Simulation summary

a-InGaZnO4 model prepared by cooling at 3 K/ps, H atom (neighbours Ga at 1.64 Å (which has 3 O), Zn at 1.71 Å (3 O); nearest O at 2.75 and 2.76 Å) at an O vacancy holding two H (charge 0; as two H on metals; the missing O was bonded to 1 In, 1 Ga and 2 Zn; nearest metals Ga at 1.9 Å, Zn at 2.2 Å, In at 2.4 Å, Zn at 2.5 Å and Ga at 3.5 Å); r2SCAN meta-GGA (remark: such values missed their lab check, which had only other elements; a learned potential made the glass); C_Q (e²qQ/h) of ²H 0.078 MHz; EFG tensor asymmetry 0.27